DFT results

| Compound | Space group | System | Functional | Remark | Result |
|---|---|---|---|---|---|
| KBiSSe | No. 160 | (11-20) facet, 6.2 Å film | DFT-LDA | doubtful: it includes the strain energy of another functional's geometry | surface energy 0.63 J m⁻² |
| NbPtCu2Ni2 | Imm2 | - | r2SCAN meta-GGA | - | mean separation ⟨d⟩ between nickel and its 6 closest neighbors 2.370 Å |
| CoAl4 | I4/mmm | Si substituting for Al (12-fold site), 1 in 36 | mBEEF | doubtful: it includes the strain energy of another functional's geometry | substitutional energy 0.61 eV |
| Ir4Rh4Zn4AlIn3 | No. 215 | - | r2SCAN meta-GGA | - | bulk elastic modulus 204 GPa |
| Sn4Ge6SiC | No. 8 | - | DFT (PBEsol) | - | V/N 23.8 Å³ per atom |
| ZrTi2VN4 | No. 22 | neutral vanadium vacancy, 32-atom cell, from the pure elements | r2SCAN+rVV10 | - | E_f 1.74 eV |
| SmBi2O4Cl | No. 123 | sulfur at the chlorine position, 1 in 4 | HSE06 hybrid DFT | doubtful: it includes the strain energy of another functional's geometry | substitutional energy 0.87 eV |
| γ2-Mn5Al8 | - | antimony at the aluminum position (next to 7 Al and 5 Mn), 1 in 16 | HSE12 | - | density of states N(E) averaged over approximately E_F ± 0.4 eV 0.329 states/eV per atom; near-E_F spin polarization -17.32 %; M_tot per cell 34.01 Bohr magnetons; maximum atom-resolved spin moment 3.826 Bohr magnetons |
| Sc5Ge3 | No. 193 | silver at the scandium position (15-fold site), 1 in 20 | HSE12s | - | density of states N(E) averaged over approximately E_F ± 0.4 eV 0.434 states/eV per atom |
| Ba4Sr8Mg3In | I4mm | - | DFT (PBEsol) | - | polycrystalline shear wave velocity 1.662 km s⁻¹; elastic-constant Debye temperature T_D 154.1 K |
| In2BP3 | No. 119 | (100) facet, 3.7 Å film | mTASK | - | IP 4.58 eV |
| Cs2Sb2Al2O7 | No. 164 | (10-10) facet, 9.9 Å film | rSCAN | - | calculated VBM–CBM gap 1.19 eV |
| CsCl-type PdIn | - | silicon at the palladium position, 1 in 16 | DFT (PBEsol) | - | density of states N(E) averaged over approximately E_F ± 0.4 eV 0.343 states/eV per atom |
| Ru4Zn2SnGe | No. 123 | magnesium at the tin position, 1 in 4 | r2SCAN meta-GGA | - | unit-cell parameter a 4.285 Å; lattice constant c 6.123 Å; average distance from the impurity site to the 14 nearest atoms 2.823 Å; change in cell volume per atom -0.518 % |
| In8Te4Se3S | P3m1 | Sb substituting for Te (site 1 of 4), 1 in 12 | rVV10 | doubtful | M_tot per cell 0.302 Bohr magnetons; maximum atom-resolved spin moment 0.030 Bohr magnetons |
| SnGe3Si | No. 8 | neutral germanium vacancy (next to 3 Si and 1 Sn), 30-atom cell | HISS | - | density of states N(E) averaged over approximately E_F ± 0.4 eV 0.164 states/eV per atom |